Computed values

dangling bond on a twofold-coordinated N atom (two Si neighbors) close to the SiO2/Si3N4 interface, 5.1 Å into the a-Si3N4 from interface 1 by DFT-HSE06 (remark: one site in one model; the glass itself may hold the carrier; this method missed its lab check) -> thermodynamic charge-state transition energy (-1/-3) measured from the valence band top of amorphous Si3N4 3.96 eV